Simulation summary

| Formula | Space group | Functional | Remark | Mixing energy relative to CdTe and ZnTe in the F-43m structure [meV atom⁻¹] |
|---|---|---|---|---|
| ZnCd3Te4 | P-43m, no. 215 | PBEsol | doubtful: it includes the strain energy of another functional's geometry | 6.699 |
| ZnCdTe2 | P-4m2 | LDA (VWN) | doubtful: it includes the strain energy of another functional's geometry | 10.72 |